{"formula": "monoclinic Ca₂ZnO₂I₂", "sg": "C2/m", "xc": "PBEsol", "mean electron mass [m_e]": 0.32}
{"formula": "trigonal YSc₃C₂S₂", "sg": "P3m1", "xc": "LDA", "remark": "doubtful: it includes the strain energy of another functional's geometry", "energy of formation [eV/atom]": -1.44}
{"formula": "orthorhombic Al₄CO₄ (aluminum tetraoxycarbide)", "sg": "Cmc2₁", "case": "uniaxial strain ε = +2.25% along [001]", "xc": "HSE06", "lowest optical phonon at the zone centre (negative if imaginary) [cm⁻¹]": 159.8}
{"formula": "monoclinic ZrSnTe₄", "sg": "P2/m", "xc": "rVV10", "volume [Å³/atom]": 33.1}
{"formula": "rhombohedral Al₃B₂P₃As₂", "sg": "R3m", "case": "under biaxial strain of +1.5% in the (0001) plane, other dimensions fixed", "xc": "HSE06", "theoretical smallest direct gap [eV]": 1.281, "energy relative to the unstrained cell [meV/atom]": 5.570, "mean in-plane stress, positive in tension [GPa]": 3.259}
{"formula": "C49 titanium disilicide", "sg": "Cmcm", "xc": "PET-OMat-S (machine-learned potential)", "remark": "without LO-TO splitting", "top optical phonon [cm-1]": 448}
{"formula": "CaTiPt2Al", "sg": "I-4m2", "xc": "OFR2", "energy of formation [eV/atom]": -0.95}
{"formula": "cubic ordered Ta₀.₇₅Nb₀.₂₅CoGe", "sg": "P4̄3m", "xc": "HSE12", "theoretical smallest direct gap [eV]": 2.191}
{"formula": "rhombohedral lanthanum ferrite", "case": "uniaxial strain ε = -1% along [0001]", "xc": "r2SCAN", "lattice constant a [Å]": 5.623, "lattice constant c [Å]": 13.31, "density [g/cm³]": 6.638, "mean distance to the nearest neighbour [Å]": 2.087, "shortest distance from Fe to its first shell of neighbours [Å]": 2.008, "longest distance from Fe to its first shell of neighbours [Å]": 2.008, "measured": "unstrained LaFeO3 (orthorhombic perovskite, Pbnm setting, Pnma): density = 6.656 g/cm³ (X-ray density)"}
{"formula": "monoclinic Nb₅Ga", "sg": "P2/m", "case": "uniaxial strain ε = -1.5% along [100]", "xc": "MACE-MPA-0 (machine-learned potential)", "remark": "without LO-TO splitting", "top optical phonon [cm-1]": 231}
{"formula": "monoclinic CsHSe", "sg": "Pm", "xc": "HSE06", "theoretical band gap [eV]": 3.44}
{"formula": "La2GaSe", "sg": "R-3m", "xc": "r2SCAN+SOC", "density of states within about 0.2 eV of the Fermi level [states/eV per atom]": 0.494}